Relaxed structures from a DFT study of these cases:
- an S vacancy with added 2 H near the interface of amorphous HfO2 on monolayer MoS2
- an S vacancy near the interface of amorphous HfO2 on monolayer MoS2

They can include metastable forms and reference structures, such as a clean host or a free molecule. Learned potentials proposed many of the starting structures, and made any amorphous part.

A periodic cell (H10Hf46Mo16O96S31, charge -1, net moment 1 μB), relaxed in HSE06+D3(BJ):
199
Lattice="12.6898 0 0 0 10.9897 0 0 0 19.6023" pbc="T T T"
S 4.338 1.316 1.432
S 1.14 1.321 1.526
S 7.586 1.334 1.478
S 2.733 4.041 1.525
S 5.96 4.06 1.495
S 9.163 4.083 1.543
S 1.178 6.808 1.532
S 4.324 6.802 1.542
S 7.527 6.821 1.53
S 10.713 6.823 1.54
S 2.761 9.532 1.5
S 5.909 9.561 1.55
S 12.29 9.584 1.544
S 10.716 1.335 1.603
S 12.293 4.065 1.553
S 9.111 9.592 1.579
Mo 2.75 0.395 2.983
Mo 5.971 0.504 2.969
Mo 4.374 3.113 2.992
Mo 7.56 3.15 3.037
Mo 9.095 0.433 3.1
Mo 12.301 0.402 3.109
Mo 1.177 3.126 3.091
Mo 10.717 3.182 3.112
Mo 2.763 5.869 3.063
Mo 5.936 5.878 3.051
Mo 9.113 5.914 3.072
Mo 12.297 5.904 3.079
Mo 1.191 8.642 3.062
Mo 4.318 8.639 3.066
Mo 7.502 8.646 3.063
Mo 10.714 8.652 3.071
H 4.152 1.175 3.926
S 1.249 1.294 4.608
S 7.45 1.365 4.618
S 2.828 4.003 4.588
S 5.932 4.002 4.568
S 9.098 4.091 4.613
S 12.315 4.092 4.628
S 1.209 6.806 4.607
S 4.354 6.791 4.586
S 7.499 6.816 4.593
S 10.698 6.824 4.605
S 9.089 9.545 4.581
S 12.31 9.54 4.599
S 2.779 9.602 4.59
S 5.903 9.659 4.553
S 10.687 1.335 4.651
H 9.008 10.159 6.648
H 11.432 7.481 6.803
H 8.989 3.425 7.109
O 2.528 2.083 7.244
O 11.96 10.729 7.296
O 12.073 2.622 7.385
H 6.33 5.481 7.415
O 12.213 7.566 7.361
O 9.205 10.776 7.361
Hf 10.747 1.23 7.48
O 1.63 4.809 7.63
O 6.744 6.338 7.59
O 3.674 6.666 7.673
O 5.369 3.933 7.828
O 4.341 9.847 7.848
O 8.948 2.877 7.908
O 1.943 9.827 7.992
Hf 3.131 0.565 8.315
O 5.212 1.139 8.267
Hf 1.073 2.9 8.325
Hf 3.631 4.776 8.277
O 11.06 5.056 8.354
Hf 0.007 9.336 8.401
O 7.595 9.023 8.508
Hf 6.631 2.641 8.647
Hf 0.144 5.878 8.556
Hf 3.286 8.277 8.641
Hf 6.018 10.27 8.845
O 1.331 7.562 9.086
O 7.537 0.713 9.259
O 1.104 1.172 9.311
Hf 7.242 7.095 9.269
O 10.469 0.779 9.412
O 9.146 6.471 9.442
O 10.756 8.887 9.427
Hf 9.15 10.101 9.393
O 3.013 3.264 9.6
O 7.53 4.429 9.584
Hf 9.656 4.447 9.592
O 5.336 8.127 9.59
O 0.616 4.305 9.9
O 3.746 5.595 10.182
O 3.212 0.228 10.332
O 0.487 9.755 10.369
O 6.012 2.578 10.53
O 12.243 6.59 10.453
O 11.153 3.239 10.585
O 3.102 8.344 10.77
O 5.832 10.613 10.785
Hf 10.265 7.392 10.935
O 8.504 8.578 10.869
O 8.602 2.681 11.038
O 6.535 6.258 11.097
Hf 1.22 0.567 11.186
Hf 0.921 7.988 11.181
Hf 10.352 1.604 11.296
Hf 4.667 7.024 11.292
O 8.925 10.966 11.319
Hf 7.156 1.101 11.421
Hf 2.992 4.053 11.447
O 10.309 5.385 11.379
Hf 6.902 4.195 11.558
Hf 12.248 4.718 11.614
Hf 4.085 10.236 11.857
O 1.552 5.48 11.978
O 1.842 2.352 12.105
O 11.694 8.3 12.134
O 12.095 0.819 12.19
O 4.941 4.277 12.292
O 5.269 8.642 12.502
O 2.126 10.301 12.499
Hf 8.33 9.348 12.767
O 9.34 7.449 13.013
O 1.585 7.94 13.038
O 4.603 0.654 13.07
O 6.925 2.465 13.059
O 8.249 4.727 13.052
O 3.829 6.572 13.145
O 7.19 10.917 13.183
O 9.871 1.748 13.295
O 12.379 3.655 13.373
O 10.02 9.887 13.531
O 2.835 4.09 13.688
O 12.269 6.229 13.697
Hf 1.841 6.136 13.994
Hf 11.242 0.42 14.121
Hf 1.384 2.661 14.125
Hf 11.125 8.005 14.062
O 6.099 6.017 14.202
Hf 8.608 3.072 14.284
Hf 5.082 7.793 14.34
Hf 5.974 0.944 14.441
Hf 4.697 4.554 14.42
Hf 8.131 6.341 14.414
O 7.252 8.376 14.417
Hf 1.669 9.513 14.383
O 12.327 9.66 14.529
O 1.791 0.602 14.676
O 3.624 9.151 14.84
O 4.86 2.571 15.118
Hf 11.641 4.845 15.185
O 10.076 6.235 15.156
O 12.529 1.817 15.33
O 1.011 4.62 15.336
O 1.395 7.605 15.388
O 10.265 3.327 15.454
O 7.89 4.587 15.526
O 3.511 5.924 15.474
O 7.608 1.843 15.561
O 5.784 10.367 15.695
O 10.276 0.588 15.814
O 10.051 8.746 15.88
O 2.356 2.672 16.107
O 5.308 7.869 16.371
O 12.061 6.562 16.493
O 7.926 7.001 16.492
O 5.334 4.553 16.567
Hf 7.134 8.952 16.601
O 1.729 9.743 16.645
Hf 1.368 0.78 16.709
Hf 3.947 9.573 16.841
Hf 11.337 2.141 17.022
Hf 4.24 2.58 17.04
Hf 10.243 7.151 17.142
O 8.19 10.561 17.146
O 11.911 4.125 17.156
O 3.433 0.62 17.272
Hf 1.285 4.066 17.304
Hf 7.254 5.116 17.34
Hf 0.895 7.788 17.265
Hf 10.378 10.206 17.333
O 12.167 0.182 17.399
Hf 7.934 1.578 17.508
Hf 3.87 6.076 17.458
O 1.719 5.994 17.847
O 3.13 7.989 17.801
O 5.851 1.493 17.929
O 11.695 8.534 17.915
O 0.638 2.27 17.978
O 3.314 4.076 18.021
H 5.595 0.571 18.123
O 7.708 3.429 18.14
O 5.689 9.684 18.117
O 9.838 1.381 18.169
O 9.223 5.637 18.183
O 9.075 8.566 18.269
O 5.733 6.118 18.493
H 9.574 4.966 18.776
H 5.715 9.465 19.064
H 9.001 8.565 19.23
H 5.848 6.466 19.382

A periodic cell (H10Hf46Mo16O96S31, charge -1, net moment 1 μB), relaxed in HSE06+D3(BJ):
199
Lattice="12.6898 0 0 0 10.9897 0 0 0 19.6023" pbc="T T T"
S 1.234 1.411 1.528
S 7.641 1.413 1.514
S 6.062 4.157 1.523
S 9.252 4.15 1.544
S 1.291 6.857 1.538
S 7.617 6.903 1.537
S 10.812 6.879 1.526
S 2.874 9.589 1.507
S 12.396 9.643 1.52
S 4.43 1.388 1.556
S 10.798 1.413 1.573
S 2.863 4.118 1.566
S 12.406 4.127 1.563
S 4.433 6.895 1.58
S 6.02 9.652 1.562
S 9.202 9.662 1.558
Mo 2.785 0.433 3.042
Mo 10.813 8.717 3.047
Mo 6.063 0.533 3.052
Mo 9.198 0.5 3.084
Mo 12.378 0.471 3.085
Mo 1.286 3.196 3.115
Mo 4.516 3.227 3.052
Mo 7.652 3.247 3.056
Mo 10.812 3.244 3.107
Mo 2.867 5.946 3.095
Mo 6.047 5.974 3.079
Mo 9.213 5.987 3.067
Mo 12.397 5.968 3.079
Mo 1.288 8.696 3.056
Mo 4.436 8.733 3.099
Mo 7.602 8.729 3.074
H 5.175 1.818 4.069
H 3.716 0.998 4.317
S 1.272 1.354 4.619
S 7.607 1.428 4.62
S 10.779 1.392 4.631
S 2.929 4.082 4.626
S 6.063 4.136 4.611
S 9.211 4.168 4.618
S 12.402 4.157 4.635
S 1.293 6.878 4.619
S 4.458 6.882 4.619
S 7.623 6.904 4.608
S 10.794 6.898 4.59
S 2.843 9.634 4.611
S 9.211 9.617 4.567
S 12.399 9.604 4.578
S 6.016 9.702 4.618
H 9.017 10.131 6.655
H 11.343 7.444 6.853
H 8.991 3.405 7.125
O 2.489 2.044 7.233
O 11.898 10.679 7.273
O 12.05 2.583 7.359
H 6.295 5.439 7.432
O 12.161 7.527 7.352
O 9.151 10.778 7.354
Hf 10.716 1.202 7.517
O 1.589 4.772 7.623
O 6.717 6.3 7.57
O 3.63 6.625 7.659
O 5.325 3.891 7.813
O 4.297 9.807 7.83
O 8.934 2.829 7.902
O 1.896 9.788 7.967
Hf 3.086 0.524 8.312
O 5.167 1.098 8.252
Hf 1.039 2.864 8.334
Hf 3.589 4.735 8.282
O 11.005 5.019 8.341
Hf 12.651 9.298 8.396
O 7.555 8.989 8.491
Hf 0.093 5.833 8.56
Hf 3.24 8.237 8.631
Hf 6.586 2.599 8.655
Hf 5.972 10.229 8.839
O 1.282 7.527 9.066
O 7.492 0.677 9.248
O 1.056 1.126 9.302
Hf 7.199 7.061 9.263
O 10.447 0.73 9.424
O 9.098 6.433 9.438
O 10.706 8.849 9.409
Hf 9.102 10.065 9.395
O 2.959 3.22 9.593
O 7.487 4.382 9.572
Hf 9.612 4.409 9.6
O 5.292 8.091 9.573
O 0.55 4.263 9.884
O 3.714 5.541 10.178
O 3.168 0.181 10.321
O 12.203 6.552 10.449
O 0.438 9.719 10.353
O 5.956 2.538 10.525
O 11.103 3.199 10.587
O 3.055 8.294 10.751
O 5.789 10.572 10.774
Hf 10.22 7.355 10.933
O 8.454 8.542 10.854
O 8.553 2.638 11.028
O 6.489 6.219 11.081
Hf 1.176 0.527 11.187
Hf 0.874 7.956 11.173
Hf 10.308 1.567 11.311
Hf 4.618 6.983 11.288
O 8.878 10.929 11.309
Hf 7.106 1.062 11.425
O 10.267 5.349 11.372
Hf 2.967 3.992 11.462
Hf 6.856 4.155 11.56
Hf 12.206 4.677 11.626
Hf 4.044 10.201 11.857
O 1.519 5.406 11.968
O 1.81 2.298 12.1
O 11.648 8.265 12.122
O 12.053 0.771 12.185
O 4.904 4.231 12.298
O 5.222 8.604 12.487
O 2.079 10.241 12.482
Hf 8.282 9.303 12.762
O 4.565 0.63 13.045
O 6.879 2.428 13.045
O 8.206 4.683 13.038
O 9.295 7.404 12.991
O 1.532 7.881 13.023
O 3.778 6.538 13.131
O 7.146 10.877 13.175
O 9.827 1.699 13.295
O 12.332 3.592 13.362
O 9.974 9.838 13.517
O 2.804 4.028 13.687
O 12.215 6.164 13.658
Hf 1.804 6.075 13.982
Hf 11.204 0.366 14.125
Hf 1.34 2.603 14.137
Hf 11.075 7.954 14.053
O 6.047 5.965 14.19
Hf 8.561 3.025 14.284
Hf 5.041 7.748 14.329
Hf 5.925 0.901 14.445
Hf 4.661 4.483 14.447
Hf 8.081 6.296 14.401
O 7.204 8.321 14.386
Hf 1.622 9.452 14.377
O 12.278 9.599 14.521
O 1.72 0.538 14.659
O 3.576 9.1 14.831
O 4.813 2.511 15.133
O 10.029 6.192 15.135
Hf 11.595 4.793 15.173
O 12.466 1.764 15.331
O 0.962 4.565 15.317
O 10.216 3.285 15.445
O 1.361 7.54 15.367
O 7.551 1.798 15.539
O 7.843 4.546 15.511
O 3.461 5.85 15.465
O 5.728 10.31 15.657
O 10.215 0.54 15.797
O 9.99 8.713 15.87
O 2.28 2.591 16.096
O 12.017 6.525 16.445
O 5.261 7.816 16.354
O 7.875 6.953 16.476
O 5.312 4.527 16.58
Hf 7.083 8.909 16.588
O 1.667 9.678 16.63
Hf 1.304 0.721 16.702
Hf 3.913 9.514 16.84
Hf 11.253 2.088 17.024
Hf 4.253 2.456 17.092
O 11.862 4.074 17.146
Hf 10.211 7.127 17.118
O 8.104 10.527 17.144
Hf 0.856 7.726 17.244
O 3.361 0.533 17.282
Hf 1.248 3.983 17.286
Hf 7.231 5.081 17.331
Hf 10.291 10.194 17.342
O 12.1 0.13 17.391
Hf 3.826 5.99 17.445
Hf 7.769 1.554 17.512
O 1.662 5.92 17.837
O 3.077 7.915 17.781
O 5.823 1.582 17.903
O 11.655 8.471 17.919
O 0.57 2.21 17.99
O 3.272 3.999 18.023
O 7.856 3.439 18.117
O 5.664 9.447 18.128
O 9.772 1.269 18.169
O 9.191 5.669 18.216
O 9.025 8.534 18.258
O 5.687 6.069 18.507
H 5.845 10.287 18.562
H 9.553 4.913 18.684
H 5.835 6.733 19.184
H 8.924 8.445 19.207

A periodic cell (H10Hf46Mo16O96S31, charge -2), relaxed in HSE06+D3(BJ):
199
Lattice="12.6898 0 0 0 10.9897 0 0 0 19.6023" pbc="T T T"
S 4.421 1.447 1.53
S 1.227 1.482 1.523
S 7.646 1.488 1.508
S 2.838 4.186 1.543
S 6.083 4.214 1.512
S 9.253 4.21 1.547
S 1.284 6.928 1.523
S 10.811 6.943 1.519
S 7.625 6.956 1.518
S 2.872 9.654 1.489
S 6.021 9.701 1.538
S 9.209 9.731 1.537
S 12.398 9.719 1.514
S 10.798 1.485 1.575
S 12.396 4.195 1.559
S 4.431 6.95 1.551
Mo 2.784 0.499 3.035
Mo 6.06 0.565 3.011
Mo 4.499 3.308 3.006
Mo 1.292 8.764 3.042
Mo 7.606 8.784 3.047
Mo 10.815 8.785 3.033
Mo 12.378 0.541 3.084
Mo 9.194 0.564 3.072
Mo 1.279 3.27 3.106
Mo 7.651 3.313 3.054
Mo 10.81 3.314 3.112
Mo 2.861 6.01 3.07
Mo 6.046 6.033 3.056
Mo 9.216 6.048 3.062
Mo 12.395 6.037 3.071
Mo 4.441 8.786 3.07
H 5.128 1.877 3.998
H 3.746 1.074 4.279
S 9.203 9.678 4.544
S 1.28 1.428 4.612
S 7.584 1.472 4.603
S 10.769 1.454 4.635
S 2.939 4.146 4.606
S 6.042 4.199 4.59
S 9.203 4.233 4.619
S 12.404 4.229 4.633
S 1.298 6.945 4.604
S 4.455 6.941 4.589
S 7.618 6.966 4.591
S 10.795 6.97 4.581
S 2.86 9.695 4.594
S 12.403 9.668 4.566
S 6.015 9.76 4.593
H 8.998 10.129 6.636
H 11.416 7.435 6.769
H 8.971 3.387 7.117
O 2.503 2.039 7.254
O 11.908 10.675 7.291
O 12.044 2.575 7.39
H 6.299 5.426 7.401
O 12.18 7.513 7.353
O 9.159 10.746 7.358
Hf 10.712 1.19 7.491
O 1.587 4.754 7.635
O 6.719 6.28 7.577
O 3.638 6.601 7.669
O 5.329 3.866 7.824
O 4.299 9.786 7.841
O 8.924 2.82 7.902
O 1.9 9.768 7.977
Hf 3.091 0.505 8.315
O 5.17 1.077 8.263
Hf 1.041 2.847 8.343
Hf 3.591 4.709 8.274
O 11.006 5.004 8.348
Hf 12.654 9.282 8.395
O 7.558 8.967 8.498
Hf 0.094 5.817 8.557
Hf 3.242 8.215 8.632
Hf 6.593 2.578 8.654
Hf 5.976 10.207 8.84
O 1.287 7.504 9.076
O 7.495 0.654 9.252
O 1.064 1.107 9.309
Hf 7.201 7.038 9.264
O 10.433 0.725 9.413
O 9.101 6.414 9.442
O 10.712 8.833 9.417
Hf 9.107 10.048 9.39
O 2.962 3.204 9.604
O 7.49 4.363 9.58
Hf 9.614 4.39 9.6
O 5.296 8.068 9.576
O 0.551 4.246 9.892
O 3.716 5.522 10.178
O 3.175 0.164 10.326
O 12.203 6.535 10.449
O 0.443 9.699 10.357
O 5.963 2.514 10.528
O 11.102 3.182 10.593
O 3.06 8.278 10.753
O 5.794 10.549 10.777
Hf 10.223 7.338 10.935
O 8.458 8.521 10.86
O 8.554 2.614 11.031
O 6.492 6.197 11.086
Hf 1.182 0.507 11.191
Hf 0.877 7.936 11.175
Hf 10.309 1.544 11.306
Hf 4.621 6.963 11.285
O 8.881 10.908 11.311
Hf 7.11 1.039 11.429
O 10.268 5.331 11.375
Hf 2.967 3.98 11.464
Hf 6.859 4.131 11.564
Hf 12.205 4.661 11.627
Hf 4.048 10.179 11.86
O 1.518 5.393 11.971
O 1.812 2.279 12.104
O 11.652 8.243 12.127
O 12.055 0.751 12.182
O 4.905 4.204 12.298
O 5.224 8.582 12.488
O 2.085 10.222 12.487
Hf 8.283 9.28 12.767
O 8.213 4.654 13.04
O 9.299 7.381 12.995
O 1.537 7.865 13.027
O 4.574 0.6 13.056
O 6.882 2.403 13.052
O 3.776 6.515 13.123
O 7.151 10.854 13.184
O 9.829 1.676 13.293
O 12.334 3.576 13.363
O 9.977 9.815 13.518
O 2.803 4.011 13.69
O 12.218 6.146 13.661
Hf 1.806 6.058 13.986
Hf 11.207 0.345 14.125
Hf 1.339 2.586 14.14
Hf 11.077 7.933 14.06
O 6.05 5.938 14.177
Hf 8.561 2.997 14.294
Hf 5.039 7.719 14.328
Hf 4.664 4.459 14.448
Hf 8.082 6.27 14.4
O 7.204 8.294 14.385
Hf 1.629 9.432 14.384
Hf 5.932 0.874 14.461
O 12.282 9.579 14.52
O 1.719 0.52 14.659
O 3.583 9.084 14.837
O 4.811 2.486 15.129
O 10.031 6.167 15.137
Hf 11.596 4.774 15.176
O 12.464 1.746 15.328
O 0.964 4.549 15.321
O 10.22 3.263 15.442
O 1.363 7.523 15.37
O 7.84 4.522 15.508
O 3.469 5.839 15.458
O 7.555 1.771 15.553
O 5.731 10.291 15.685
O 10.219 0.515 15.795
O 9.987 8.688 15.87
O 2.274 2.574 16.096
O 5.264 7.786 16.339
O 12.018 6.509 16.445
O 7.879 6.92 16.471
O 5.314 4.506 16.567
Hf 7.094 8.872 16.606
O 1.672 9.66 16.631
Hf 1.306 0.703 16.704
Hf 3.929 9.498 16.849
Hf 11.252 2.066 17.026
Hf 4.251 2.443 17.092
O 11.861 4.056 17.144
Hf 10.212 7.106 17.123
O 8.11 10.502 17.133
O 3.364 0.515 17.276
Hf 1.247 3.967 17.292
Hf 7.238 5.052 17.337
Hf 0.858 7.711 17.251
Hf 10.291 10.175 17.35
O 12.103 0.108 17.382
Hf 3.831 5.976 17.444
Hf 7.759 1.519 17.536
O 1.662 5.905 17.83
O 3.078 7.897 17.769
O 5.817 1.596 17.899
O 11.65 8.455 17.917
O 0.565 2.19 17.982
O 3.271 3.989 18.011
O 7.888 3.41 18.095
O 5.679 9.331 18.137
O 9.778 1.23 18.166
O 9.187 5.653 18.217
O 9.009 8.511 18.251
O 5.69 6.037 18.494
H 9.536 4.93 18.746
H 5.868 9.978 18.825
H 5.82 6.631 19.239
H 8.898 8.413 19.2

A periodic cell (H10Hf46Mo16O96S31, charge +3, net moment 1 μB), relaxed in HSE06+D3(BJ):
199
Lattice="12.6898 0 0 0 10.9897 0 0 0 19.6023" pbc="T T T"
S 2.724 9.739 1.447
S 1.138 1.439 1.469
S 7.5 1.449 1.488
S 4.331 1.482 1.519
S 10.668 1.472 1.543
S 2.759 4.242 1.476
S 5.893 4.234 1.472
S 9.089 4.2 1.528
S 12.257 4.206 1.5
S 10.67 6.95 1.493
S 1.156 6.97 1.485
S 4.319 6.997 1.51
S 7.499 6.975 1.502
S 5.938 9.748 1.494
S 9.082 9.741 1.533
S 12.255 9.719 1.482
Mo 2.734 0.553 2.977
Mo 5.914 0.562 3.012
Mo 1.183 3.293 3.013
Mo 4.326 3.324 2.994
Mo 7.464 3.29 3.026
Mo 9.076 6.049 3.039
Mo 12.269 6.047 3.029
Mo 2.741 6.065 3.035
Mo 5.91 6.064 3.034
Mo 1.161 8.803 3.016
Mo 7.485 8.799 3.046
Mo 10.685 8.785 3.023
Mo 4.326 8.851 3.017
Mo 12.254 0.535 3.053
Mo 9.073 0.565 3.072
Mo 10.681 3.302 3.071
S 1.191 1.461 4.516
S 2.772 4.198 4.548
S 5.877 4.201 4.548
S 9.091 9.681 4.55
S 2.754 9.766 4.543
S 7.435 1.483 4.58
S 10.668 1.465 4.609
S 9.059 4.216 4.58
S 12.296 4.223 4.571
S 1.164 6.974 4.564
S 4.326 7.008 4.558
S 7.49 6.969 4.576
S 10.671 6.954 4.56
S 12.27 9.678 4.552
S 5.885 9.761 4.571
H 2.143 1.846 6.325
H 9.045 10.135 6.682
H 11.239 7.358 7.008
H 5.081 1.294 7.143
O 2.555 2.004 7.186
H 9.088 3.446 7.177
O 11.957 10.643 7.264
O 12.185 2.522 7.372
H 6.367 5.435 7.405
O 12.127 7.471 7.36
O 9.206 10.793 7.362
Hf 10.799 1.176 7.549
O 6.801 6.287 7.546
O 3.692 6.563 7.643
O 1.655 4.705 7.664
O 5.426 3.824 7.81
O 9.007 2.843 7.93
O 1.903 9.731 7.946
O 4.3 9.807 7.896
O 5.207 1.118 8.081
Hf 3.684 4.689 8.316
O 11.082 4.959 8.349
Hf 2.968 0.371 8.427
Hf 12.62 9.235 8.423
Hf 1.032 2.917 8.532
O 7.609 8.952 8.493
Hf 0.141 5.829 8.573
Hf 3.283 8.159 8.636
Hf 6.81 2.704 8.728
Hf 6.028 10.116 8.866
O 1.322 7.508 9.032
O 7.461 0.657 9.216
O 1.12 1.065 9.297
Hf 7.275 6.986 9.282
O 10.509 0.714 9.438
O 9.197 6.437 9.432
O 10.744 8.854 9.407
Hf 9.138 10.061 9.412
O 2.983 3.137 9.556
O 7.55 4.455 9.581
O 5.353 8.056 9.552
Hf 9.7 4.418 9.651
O 0.579 4.264 9.941
O 3.791 5.464 10.186
O 3.218 0.124 10.347
O 0.49 9.688 10.343
O 12.25 6.551 10.445
O 5.997 2.554 10.502
O 11.158 3.195 10.636
O 3.099 8.226 10.734
O 5.799 10.553 10.762
O 8.57 2.627 10.939
O 8.502 8.535 10.858
Hf 10.27 7.357 10.97
O 6.539 6.204 11.106
Hf 1.182 0.478 11.245
Hf 0.924 7.932 11.191
Hf 10.334 1.56 11.332
Hf 4.661 6.95 11.311
O 8.89 10.937 11.297
Hf 7.112 1.047 11.432
O 10.316 5.355 11.407
Hf 3.022 3.934 11.503
Hf 6.896 4.152 11.615
Hf 12.245 4.688 11.728
Hf 4.098 10.174 11.926
O 1.584 5.361 11.98
O 1.853 2.257 12.094
O 11.704 8.258 12.134
O 12.077 0.736 12.187
O 4.952 4.202 12.321
O 5.27 8.573 12.486
O 2.114 10.202 12.485
Hf 8.315 9.286 12.778
O 4.631 0.657 13.018
O 6.941 2.42 13.034
O 9.342 7.394 13.002
O 1.574 7.848 13.034
O 8.265 4.662 13.053
O 3.824 6.512 13.134
O 7.171 10.858 13.168
O 9.857 1.693 13.294
O 12.375 3.54 13.39
O 10.009 9.825 13.524
O 12.247 6.109 13.623
O 2.862 3.983 13.691
Hf 1.863 6.045 13.998
Hf 11.118 7.938 14.071
Hf 11.232 0.348 14.151
Hf 1.394 2.565 14.168
O 6.094 5.931 14.197
Hf 8.612 3.015 14.316
Hf 5.087 7.715 14.344
Hf 8.128 6.283 14.421
O 7.242 8.303 14.392
Hf 1.657 9.418 14.401
Hf 5.977 0.887 14.463
Hf 4.714 4.45 14.482
O 12.314 9.587 14.532
O 1.77 0.51 14.668
O 3.629 9.092 14.81
O 10.075 6.169 15.14
O 4.863 2.481 15.163
Hf 11.641 4.767 15.192
O 1.012 4.537 15.324
O 12.516 1.731 15.361
O 1.414 7.51 15.372
O 7.589 1.778 15.545
O 10.264 3.259 15.47
O 7.886 4.532 15.532
O 3.509 5.823 15.471
O 5.77 10.3 15.662
O 10.251 0.526 15.822
O 10.041 8.697 15.884
O 2.329 2.561 16.117
O 12.065 6.512 16.424
O 5.301 7.798 16.362
O 7.915 6.944 16.49
O 5.351 4.505 16.612
Hf 7.125 8.904 16.581
O 1.71 9.647 16.631
Hf 1.343 0.692 16.721
Hf 3.95 9.488 16.838
Hf 11.299 2.067 17.049
Hf 4.297 2.414 17.12
Hf 10.259 7.101 17.122
O 11.911 4.057 17.167
O 8.15 10.507 17.172
O 3.398 0.501 17.314
Hf 1.296 3.957 17.297
Hf 7.263 5.071 17.343
Hf 0.898 7.697 17.253
O 12.138 0.107 17.427
Hf 10.335 10.168 17.358
Hf 7.816 1.54 17.517
Hf 3.865 5.963 17.453
O 3.126 7.894 17.802
O 5.87 1.528 17.944
O 1.707 5.892 17.863
O 11.711 8.428 17.948
O 0.62 2.188 18.021
O 3.321 3.964 18.057
O 5.705 9.458 18.132
O 9.807 1.266 18.201
O 7.859 3.426 18.158
O 9.24 5.643 18.228
O 9.088 8.509 18.282
H 5.88 10.358 18.439
O 5.722 6.106 18.533
H 9.621 4.838 18.585
H 5.887 6.955 18.951
H 8.995 8.342 19.219
